Calculated properties

## BiSr3N (P6_3/mmc)
HSE06 with spin-orbit coupling results
difference between the direct and fundamental band gaps (HSE06+SOC): 0.00 eV
HSE06 band gap reduction due to spin-orbit coupling: 0.33 eV